Cd3SSe2(100) slab (I-4m2, #119), 6.5 Å slab | revPBE | electron affinity χ 3.93 eV